crystal; space group; theory; (ρλ)_ab [10⁻¹⁶ Ω m²]; c-axis resistivity–mean free path product [10⁻¹⁶ Ω m²]
AuCd; P4/mmm; DFT (r2SCAN); 9.286; 9.243